Simulation summary

At the DFT-r2SCAN level, a strontium substitutional on barium in barium gold antimonide (Ba2AuSb) [P4/mmm] (1 in 16) shows a DOS near E_F (about ±0.4 eV) of 0.321 states/eV per atom. According to WC, W substituting for Zr in Sr2ZrAlO6 [Fm-3m] (1 in 4) has a DOS near E_F (about ±0.4 eV) of 0.325 states/eV per atom. According to r2SCAN+SOC, a rhodium substitutional on platinum in Cr3Si-type Nb3Pt (1 in 8) has a DOS near E_F (about ±0.4 eV) of 1.027 states/eV per atom. At the TM level, titanium platinum carbide (Ti3PtC2) [P63/mmc] shows a DOS near E_F (about ±0.4 eV) of 0.544 states/eV per atom.